First-principles data

Calculations on CuFrF₃ in P4/mbm, No. 127 with r²SCAN shifted to the HSE06 gap yield a direct absorption onset at α = 1 μm⁻¹ of 5.13 eV, a calculated onset energy in excess of the band gap E_g of 0.20 eV, a direct absorption onset at α = 10 μm⁻¹ of 5.21 eV, a linear absorption coefficient (direct transitions, 589 nm) of 0.00 per μm and a theoretical maximum power conversion efficiency of a 0.5 μm thick solar cell from direct absorption of 0.0 %.
Calculations on GaZr₂Y in Cmcm, No. 63 with DFT (r2SCAN) yield a V/N of 23.7 A^3/atom.
Calculations on Ga₂InIr₂ in P4/mbm, No. 127 with DFT (r2SCAN) yield an average QTAIM atomic volume of Ir of 19.9 Å³, an average QTAIM atomic volume of In of 16.9 Å³ and an average QTAIM atomic volume of Ga of 11.4 Å³.
Calculations on Cu₃Na₂RbP₂ in R3̄m, No. 166 with DFT (r2SCAN) yield a r2SCAN band gap before spin-orbit correction of 0.70 eV.
Calculations on Ga₂PdFe in P4/mmm, No. 123 with DFT (r2SCAN) yield an average QTAIM atomic volume of Fe of 12.2 Å³, an average QTAIM atomic volume of Pd of 16.7 Å³ and an average QTAIM atomic volume of Ga of 12.4 Å³.
With DFT (r2SCAN), we obtain for Ga₂Au₂ZrLa in P6̄m2, No. 187 an Au 5d orbital occupancy per atom of 9.5, a band center ε_5d − E_F of occupied Au states of -5.34 eV, a Ga 4s orbital occupancy per atom of 1.2, a band center ε_4s − E_F of occupied Ga states of -6.84 eV, a Ga 4p orbital occupancy per atom of 2.5 and a band center ε_4p − E_F of occupied Ga states of -2.83 eV.
With r²SCAN+U+rVV10, we obtain for FeBaI₄ in I4₁22, No. 98 a net spin moment of 0.00 Bohr magnetons per atom.
With DFT (r2SCAN), we obtain for La3Cu2Ga4 in Cm a V/N of 21.9 A^3/atom.